Relaxed structures from a DFT study of RuHCl3 adsorbed on Al/Ru-terminated RuAl(110)

They can include metastable forms and reference structures, such as a clean host or a free molecule. Learned potentials proposed many of the starting structures, and made any amorphous part.

A slab (Al32Cl3HRu33), relaxed in rev-vdW-DF2 with the first 32 atoms held:
69
Lattice="10.3674 0 0 -3.4558 9.7744 0 0 0 22.5" pbc="T T F"
Ru 0.864 1.222 6
Al 3.456 1.222 6
Ru 6.048 1.222 6
Al 8.639 1.222 6
Al 0 3.665 6
Ru 2.592 3.665 6
Al 5.184 3.665 6
Ru 7.776 3.665 6
Ru -0.864 6.109 6
Al 1.728 6.109 6
Ru 4.32 6.109 6
Al 6.912 6.109 6
Al -1.728 8.553 6
Ru 0.864 8.553 6
Al 3.456 8.553 6
Ru 6.048 8.553 6
Al 0 0 8.116
Ru 2.592 0 8.116
Al 5.184 0 8.116
Ru 7.776 0 8.116
Ru -0.864 2.444 8.116
Al 1.728 2.444 8.116
Ru 4.32 2.444 8.116
Al 6.912 2.444 8.116
Al -1.728 4.887 8.116
Ru 0.864 4.887 8.116
Al 3.456 4.887 8.116
Ru 6.048 4.887 8.116
Ru -2.592 7.331 8.116
Al 0 7.331 8.116
Ru 2.592 7.331 8.116
Al 5.184 7.331 8.116
Ru 0.855 1.228 10.231
Al 3.45 1.22 10.212
Ru 6.047 1.213 10.2
Al 8.654 1.217 10.248
Ru 7.762 3.634 10.182
Ru 2.591 3.667 10.229
Al 5.178 3.667 10.21
Ru -0.834 6.144 10.169
Al 1.742 6.095 10.224
Ru 4.328 6.103 10.213
Al -1.743 8.547 10.245
Ru 6.054 8.54 10.227
Ru 0.869 8.558 10.204
Al 3.462 8.55 10.194
Al 0.025 3.656 10.261
Al 6.91 6.107 10.261
Al -1.654 4.898 12.039
Ru 2.569 0.026 12.302
Al 5.14 0.031 12.336
Al 6.873 2.401 12.316
Al 1.691 2.465 12.337
Ru 4.296 2.466 12.293
Al 3.474 4.92 12.336
Al 5.193 7.282 12.306
Al -0.002 7.376 12.313
Ru 2.599 7.374 12.282
Ru 4.28 9.721 12.296
Al 6.889 9.766 12.329
Ru 9.441 2.427 12.444
Ru 6.055 4.815 12.417
Ru 0.915 4.932 12.424
Ru 7.776 7.293 12.5
H 6.409 4.577 14.204
Ru 8.088 4.898 14.264
Cl 8.545 2.623 14.721
Cl 0.138 5.313 14.699
Cl 7.663 7.107 14.86

A slab (Al32Cl3HRu33), relaxed in rev-vdW-DF2 with the first 32 atoms held:
69
Lattice="10.3674 0 0 -3.4558 9.7744 0 0 0 22.5" pbc="T T F"
Ru 0.864 1.222 6
Al 3.456 1.222 6
Ru 6.048 1.222 6
Al 8.639 1.222 6
Al 0 3.665 6
Ru 2.592 3.665 6
Al 5.184 3.665 6
Ru 7.776 3.665 6
Ru -0.864 6.109 6
Al 1.728 6.109 6
Ru 4.32 6.109 6
Al 6.912 6.109 6
Al -1.728 8.553 6
Ru 0.864 8.553 6
Al 3.456 8.553 6
Ru 6.048 8.553 6
Al 0 0 8.116
Ru 2.592 0 8.116
Al 5.184 0 8.116
Ru 7.776 0 8.116
Ru -0.864 2.444 8.116
Al 1.728 2.444 8.116
Ru 4.32 2.444 8.116
Al 6.912 2.444 8.116
Al -1.728 4.887 8.116
Ru 0.864 4.887 8.116
Al 3.456 4.887 8.116
Ru 6.048 4.887 8.116
Ru -2.592 7.331 8.116
Al 0 7.331 8.116
Ru 2.592 7.331 8.116
Al 5.184 7.331 8.116
Ru 0.86 1.209 10.24
Al 3.453 1.23 10.201
Ru 6.044 1.217 10.204
Al 8.623 1.221 10.216
Al -0.005 3.66 10.207
Ru 2.578 3.666 10.197
Al 5.17 3.654 10.212
Ru 7.764 3.676 10.202
Ru -0.855 6.104 10.21
Al 1.732 6.13 10.219
Ru 4.32 6.103 10.222
Al 6.932 6.14 10.224
Al -1.737 8.526 10.229
Ru 0.861 8.556 10.222
Ru 6.055 8.58 10.216
Al 3.45 8.563 10.254
Al 5.189 7.347 12.213
Al 5.195 0.002 12.312
Al 1.715 2.44 12.347
Ru 4.285 2.44 12.308
Al 6.876 2.449 12.302
Ru 9.491 2.459 12.276
Ru 6.097 4.847 12.264
Al -1.668 4.869 12.306
Ru 0.905 4.871 12.289
Al 3.48 4.86 12.318
Al 0.005 7.315 12.32
Ru -0.828 9.772 12.273
Ru 7.776 0.066 12.41
Ru 2.567 7.326 12.36
Al -3.428 9.754 12.401
Ru 7.774 7.269 12.457
Ru 5.89 8.471 14.305
Cl 3.949 6.725 14.422
H -3.342 9.614 14.391
Cl 7.738 0.316 14.796
Cl 7.538 6.893 14.814

A slab (Al32Cl3HRu33), relaxed in rev-vdW-DF2 with the first 32 atoms held:
69
Lattice="10.3674 0 0 -3.4558 9.7744 0 0 0 22.5" pbc="T T F"
Ru 0.864 1.222 6
Al 3.456 1.222 6
Ru 6.048 1.222 6
Al 8.639 1.222 6
Al 0 3.665 6
Ru 2.592 3.665 6
Al 5.184 3.665 6
Ru 7.776 3.665 6
Ru -0.864 6.109 6
Al 1.728 6.109 6
Ru 4.32 6.109 6
Al 6.912 6.109 6
Al -1.728 8.553 6
Ru 0.864 8.553 6
Al 3.456 8.553 6
Ru 6.048 8.553 6
Al 0 0 8.116
Ru 2.592 0 8.116
Al 5.184 0 8.116
Ru 7.776 0 8.116
Ru -0.864 2.444 8.116
Al 1.728 2.444 8.116
Ru 4.32 2.444 8.116
Al 6.912 2.444 8.116
Al -1.728 4.887 8.116
Ru 0.864 4.887 8.116
Al 3.456 4.887 8.116
Ru 6.048 4.887 8.116
Ru -2.592 7.331 8.116
Al 0 7.331 8.116
Ru 2.592 7.331 8.116
Al 5.184 7.331 8.116
Ru 0.873 1.215 10.213
Al 3.454 1.227 10.209
Ru 6.056 1.225 10.199
Al 8.644 1.217 10.193
Al 0.019 3.656 10.225
Ru 2.59 3.665 10.23
Al 5.184 3.672 10.213
Ru 7.773 3.659 10.205
Ru -0.887 6.069 10.168
Ru 4.312 6.116 10.231
Al 6.913 6.125 10.245
Al 3.465 8.54 10.248
Ru 0.889 8.576 10.182
Ru 6.062 8.55 10.227
Al 1.746 6.088 10.261
Al -1.726 8.553 10.262
Al 0.015 7.256 12.039
Al 0.052 0.006 12.306
Al 5.215 0.049 12.314
Ru 7.815 0.056 12.295
Al 1.701 2.416 12.335
Ru 9.464 2.421 12.282
Ru 4.289 2.457 12.293
Al 6.865 2.476 12.337
Al 3.426 4.914 12.338
Ru 6.019 4.901 12.302
Al 8.599 4.873 12.314
Al 5.184 7.355 12.329
Ru 2.665 0.018 12.418
Ru 0.842 4.825 12.422
Ru 2.588 7.394 12.443
Ru -2.555 7.342 12.501
H -0.448 9.54 14.206
Ru -0.19 7.851 14.263
Cl 0.224 5.434 14.697
Cl 2.107 8.179 14.72
Cl -2.415 7.515 14.862

A slab (Al32Cl3HRu33), relaxed in rev-vdW-DF2 with the first 32 atoms held:
69
Lattice="10.3674 0 0 -3.4558 9.7744 0 0 0 22.5" pbc="T T F"
Ru 0.864 1.222 6
Al 3.456 1.222 6
Ru 6.048 1.222 6
Al 8.639 1.222 6
Al 0 3.665 6
Ru 2.592 3.665 6
Al 5.184 3.665 6
Ru 7.776 3.665 6
Ru -0.864 6.109 6
Al 1.728 6.109 6
Ru 4.32 6.109 6
Al 6.912 6.109 6
Al -1.728 8.553 6
Ru 0.864 8.553 6
Al 3.456 8.553 6
Ru 6.048 8.553 6
Al 0 0 8.116
Ru 2.592 0 8.116
Al 5.184 0 8.116
Ru 7.776 0 8.116
Ru -0.864 2.444 8.116
Al 1.728 2.444 8.116
Ru 4.32 2.444 8.116
Al 6.912 2.444 8.116
Al -1.728 4.887 8.116
Ru 0.864 4.887 8.116
Al 3.456 4.887 8.116
Ru 6.048 4.887 8.116
Ru -2.592 7.331 8.116
Al 0 7.331 8.116
Ru 2.592 7.331 8.116
Al 5.184 7.331 8.116
Ru 0.862 1.221 10.231
Al 3.453 1.227 10.21
Ru 6.043 1.22 10.198
Al 8.655 1.213 10.234
Ru 7.737 3.628 10.156
Ru 2.577 3.67 10.232
Al 5.171 3.677 10.242
Ru 4.331 6.102 10.235
Ru -0.836 6.151 10.162
Ru 6.063 8.543 10.232
Al -1.738 8.552 10.245
Ru 0.874 8.561 10.195
Al 3.466 8.55 10.198
Al 0.006 3.652 10.252
Al 1.732 6.095 10.252
Al 6.902 6.122 10.256
Al 8.626 4.897 11.966
Ru 2.593 0.032 12.297
Al 5.176 0.01 12.324
Ru 4.295 2.43 12.299
Al 6.907 2.393 12.315
Al 1.683 2.464 12.326
Al 3.428 4.896 12.337
Al 5.252 7.297 12.327
Al 0.061 7.373 12.291
Ru 2.645 7.369 12.295
Ru 4.31 9.734 12.3
Al 10.354 0.013 12.352
Ru 9.447 2.469 12.425
Ru 6.051 4.827 12.466
Ru 0.805 4.91 12.499
Ru -2.517 7.337 12.498
H 8.885 3.038 14.08
Ru 8.651 4.77 14.235
Cl 6.403 4.364 14.783
Cl -2.106 7.091 14.845
Cl 0.53 4.999 14.853

A slab (Al32Cl3HRu33), relaxed in rev-vdW-DF2 with the first 32 atoms held:
69
Lattice="10.3674 0 0 -3.4558 9.7744 0 0 0 22.5" pbc="T T F"
Ru 0.864 1.222 6
Al 3.456 1.222 6
Ru 6.048 1.222 6
Al 8.639 1.222 6
Al 0 3.665 6
Ru 2.592 3.665 6
Al 5.184 3.665 6
Ru 7.776 3.665 6
Ru -0.864 6.109 6
Al 1.728 6.109 6
Ru 4.32 6.109 6
Al 6.912 6.109 6
Al -1.728 8.553 6
Ru 0.864 8.553 6
Al 3.456 8.553 6
Ru 6.048 8.553 6
Al 0 0 8.116
Ru 2.592 0 8.116
Al 5.184 0 8.116
Ru 7.776 0 8.116
Ru -0.864 2.444 8.116
Al 1.728 2.444 8.116
Ru 4.32 2.444 8.116
Al 6.912 2.444 8.116
Al -1.728 4.887 8.116
Ru 0.864 4.887 8.116
Al 3.456 4.887 8.116
Ru 6.048 4.887 8.116
Ru -2.592 7.331 8.116
Al 0 7.331 8.116
Ru 2.592 7.331 8.116
Al 5.184 7.331 8.116
Ru 0.86 1.219 10.2
Ru 6.057 1.227 10.198
Al 8.636 1.209 10.225
Al -0.015 3.658 10.203
Ru 2.592 3.675 10.203
Al 5.175 3.652 10.217
Ru 7.767 3.671 10.207
Ru -0.861 6.109 10.216
Al 1.746 6.117 10.186
Ru 4.332 6.1 10.213
Al 6.925 6.133 10.229
Al -1.743 8.567 10.244
Ru 0.849 8.553 10.188
Ru 6.042 8.551 10.243
Al 3.445 1.232 10.262
Al 3.466 8.528 10.259
Al 5.218 0.002 12.173
Al -0.009 0.046 12.318
Al 6.884 2.429 12.339
Al 1.645 2.47 12.259
Ru 9.455 2.467 12.3
Al -1.712 4.9 12.326
Ru 0.916 4.878 12.254
Al 3.521 4.867 12.329
Ru 6.079 4.861 12.285
Al 0 7.342 12.26
Al 5.189 7.288 12.333
Ru 2.615 0.075 12.432
Ru 4.282 2.449 12.407
Ru 2.519 7.209 12.383
Ru -2.572 7.395 12.381
Ru 4.327 9.728 12.39
H 1.798 7.152 14.113
Ru 1.033 8.665 14.241
Cl 3.444 1.195 14.422
Cl -1.098 7.515 14.536
Cl 3.151 9.672 14.607
